First-principles data

[r²SCAN+rVV10] isolated slab with 12 metal-atom layers built from bulk ferroelectric Pca21 ZrO2 in the (101) orientation, c as the polar axis, unpassivated, surface polarity assigned as cleaved (remark: not checked against measurements; the film left that phase as it relaxed, and what it became depends on the search): difference in vacuum energy level, positively poled face minus negatively poled face = -0.01 eV
[LDA on r²SCAN+rVV10 geometries] isolated slab with 5 metal-atom layers built from bulk ferroelectric Pca21 Hf0.5Zr0.5O2 in the (111) orientation, spontaneous polarization along c, Hf/Zr/Hf/Zr plane sequence, 2 OH⁻/45 Å² added to the + face, 2 H⁺/45 Å² to the − face (remark: not checked against measurements; sensitive to the arrangement of H): difference in vacuum energy level, positively poled face minus negatively poled face = 0.04 eV